Simulation summary

Q: What does DD-PBE0 on HSE06 geometries give for the (V_C–Mg_Si) defect complex in 4H-silicon carbide (4H polytype, charge +1, spin 1/2, on the hexagonal site of Si and the quasi-cubic site of C, about C1 symmetry, nucleus: C with 4 Si at 1.88 to 1.89 Å, 2.91 Å from the atom with the most spin, the 3rd highest in isotropic coupling's size of 3 such)?
A: The isotropic ¹³C hyperfine coupling constant is 9.96 MHz, the dipolar part of the ¹³C hyperfine interaction, (A∥ − A_iso)/2 is 6.02 MHz and the Voronoi spin population of the atom is 0.054 electrons.